Calculated properties

Within GGA-PBEsol, iron on the cobalt site (Fe_{Co}) in Co1 O4 U1 (Imma, #74) (1 of 4 replaced) is found to have a substitutional energy of -0.7 eV.
Within GGA-PBEsol, Ni2 Pd1 Zn3 (P4/mmm, #123) is found to have a theoretical band-gap energy of 0.0 eV.
Au2 Pt7 (P3̄1m, #162) was studied in PET-MAD-S 1.6 (machine-learned potential), where its bulk modulus K equals 199 GPa.
The (100) surface of In3NSb2 (I-4m2) (6.3 Å film) was studied in HISS+SOC (remark: doubtful: the k-points may have missed a band edge, or a crossing of bands), where its theoretical lowest direct band-gap energy E_dir equals 0.271 eV.
Co3 Ir1 Pt2 Ti2 (C2/m, #12) was studied in MACE-MPA-0 (machine-learned potential), where its bulk modulus K equals 241 GPa.
A film with its surfaces parallel to the (112̄0) planes of Ga1 In1 Te1 (≈8 Å thick, In → Sc substitution at the outermost In sites) was studied in HSE (remark: doubtful), where its work function equals 4.7 eV.
The (010) surface of La6NO5 (C2/m) (5.4 Å film) was studied in MACE-MPA-0 (machine-learned potential), where its specific surface energy equals 1.1 J m-2.
the Ba1 Cu1 Sb1 Se3(010) surface (P2₁/m, #11) (film thickness 6.2 Å) was studied in HISS, where its theoretical lowest direct band-gap energy E_dir equals 1.586 eV.